{"formula": "rutile O2Ti", "sg": "P42/mnm", "case": "defect pair of interstitial hydrogen and an oxygen vacancy, defect charge of +1", "xc": "r²SCAN", "remark": "the H fills the vacancy", "average net Bader charge of 3 titanium atoms at a distance of 2.1 Å from the defect centre [e]": 2.29, "O Bader charge (one atom, 2.5 Å from the defect center) [e]": -1.18, "average net Bader charge of 8 oxygen atoms at a distance of 2.7 Å from the defect centre [e]": -1.17, "average net Bader charge of 2 oxygen atoms at a distance of 2.9 Å from the defect centre [e]": -1.17, "average net Bader charge of 2 oxygen atoms at a distance of 3.3 Å from the defect centre [e]": -1.17, "average net Bader charge of 2 oxygen atoms at a distance of 3.9 Å from the defect centre [e]": -1.14}
{"formula": "antipolar o-Hf0.5Zr0.5O2 (Pbca) with 3.12% Ba cation substitution compensated by 1.56% vacancies on the O sublattice", "case": "epitaxially strained to the (001) plane of the polar phase at +1% biaxial strain, in its own lowest-energy orientation, single Zr16Hf15BaO63 SQS", "xc": "r2SCAN+rVV10", "V per cation [Å³]": 33.84, "mean of the two in-plane normal stresses (positive in tension) [GPa]": 2.1}
{"formula": "H interstitial in 5:1:6 (In:Ga:Zn) amorphous In-Ga-Zn oxide", "case": "model 3 (162 atoms/cell)", "xc": "HSE06 (relaxed in HSE06) + transition-state theory with r2SCAN prefactors", "remark": "a learned potential made the glass; the activation energy is too high, to judge by measurements", "log D0 (base 10, D0 in cm²/s) from the Arrhenius relation D = D0 exp(-Ea/kT), q = +1, 100 to 400 °C": -1.0}
{"formula": "Ta", "sg": "P42/mnm", "case": "migration of the manganese interstitial", "xc": "optB86b-vdW on r2SCAN geometries", "remark": "the same calculation in r2SCAN missed its lab check", "highest transition-state energy, with the substitutional dopant as the zero of energy [eV]": 2.93}